Calculated properties

compound & system & functional & remark & transition level above valence band of monolayer WSe2 (+2/+1) [eV] \\
\hline
near-interface V_O, amorphous HfO2 on 1L WSe2 & d = 6.3 Å from interface 2 into a-HfO2, local coordination 3 × Hf & r²SCAN+rVV10 & one site in one model; one charge is only metastable; the defect moves or rebonds away from this site; not converged with the cell's size; a lower structure may be missing; the same calculation in HSE06 missed its lab check & 3.62 \\